Calculated properties

RPBE ΔSCF on r²SCAN+rVV10 geometries run on bare RuAl(110) surface, Cl atom (in Cl3OW; bonded to W, and to Ru of the surface) of reacted WOCl4 (split into Cl3OW (on Al and Ru) and Cl (on Al and Ru)), coverage 1.00 × 10¹⁴ cm⁻² (remark: its lab check passed, but had no case like this; other products may be lower) finished: core-level Cl 2p3/2 binding energy (from the Fermi level, calibrated to one measured line) = 199.17 eV
HSE06 ΔSCF on r²SCAN+rVV10 geometries run on α-cristobalite SiO2(101) surface with 4.9 single silanol groups per nm², Cl atom (bonded to B) of intact adsorbed BCl3, coverage 0.61 × 10¹⁴ cm⁻² (remark: its lab check passed, but had no case like this) finished: core-level Cl 2p3/2 binding energy (from the vacuum level of the adsorbate-free surface, calibrated to one measured line) = 204.79 eV
r²SCAN ΔSCF on r²SCAN+rVV10 geometries run on Ru(0001), with a quarter layer of O in hcp hollows (2×2), Cl atom (bonded to 3 Ru of the surface) of reacted MoCl5 (split into Cl4Mo (on Ru) and Cl (on Ru)), coverage 0.99 per nm² (remark: its lab check passed, but had no case like this; other products may be lower) finished: core-level Cl 2p3/2 binding energy (from the Fermi level, calibrated to one measured line) = 198.35 eV
r²SCAN ΔSCF on r²SCAN+rVV10 geometries run on dimerized Si(100) (2×1) with a monolayer of H, one on each dimer atom, Cl atom (bonded to Si of the surface) of reacted ClF3 (split into Cl (on Si) and 3 × F (on Si)), coverage 0.85 × 10¹⁴ cm⁻² (remark: other products may be lower) finished: core-level Cl 2p3/2 binding energy (from the vacuum level of the adsorbate-free surface, calibrated to one measured line) = 203.82 eV
HSE06 ΔSCF on r²SCAN+rVV10 geometries run on clean α-Al2O3(0001) surface, Cl atom (in Cl4Nb; bonded to Nb, and to Al of the surface; one of 2 alike) of reacted NbCl5 (split into Cl4Nb (on Al and O) and Cl (on Al)), coverage 0.73 × 10¹⁴ cm⁻² (remark: its lab check passed, but had no case like this; other products may be lower) finished: core-level Cl 2p3/2 binding energy (from the vacuum level of the adsorbate-free surface, calibrated to one measured line) = 204.54 eV
HSE06 ΔSCF on r²SCAN+rVV10 geometries run on hydroxylated (-111) surface of monoclinic HfO2 with 2.3 terminal and 2.3 bridging OH groups per nm², Cl atom (in ClOS; bonded to S, and to Hf of the surface) of reacted SOCl2 (split into ClOS (on Hf and O) and Cl (on Hf)), coverage 0.76 × 10¹⁴ cm⁻² (remark: its lab check passed, but had no case like this; other products may be lower) finished: core-level Cl 2p3/2 binding energy (from the vacuum level of the adsorbate-free surface, calibrated to one measured line) = 204.24 eV
RPBE ΔSCF on r²SCAN+rVV10 geometries run on clean (001) face of TiSi2 in the C54 structure, Cl atom (in Cl3Si; bonded to Si, and to Ti of the surface; one of 2 alike) of reacted SiCl4 (split into Cl3Si (on Si and Ti) and Cl (on Ti)), coverage 0.64 × 10¹⁴ cm⁻² (remark: its lab check passed, but had no case like this; the thin slab distorts; the surface is metastable, as it has a lower form; other products may be lower) finished: core-level Cl 2p3/2 binding energy (from the Fermi level, calibrated to one measured line) = 200.08 eV
PBEsol ΔSCF on r²SCAN+rVV10 geometries run on Ir(111), with a quarter layer of O in fcc hollows (2×2), Cl atom (in CH3Cl2Si; bonded to Si, and to Ir of the surface) of reacted SiMeCl3 (split into CH3Cl2Si (on Ir and O) and Cl (on Ir)), coverage 0.98 per nm² (remark: its lab check passed, but had no case like this; other products may be lower) finished: core-level Cl 2p3/2 binding energy (from the Fermi level, calibrated to one measured line) = 199.16 eV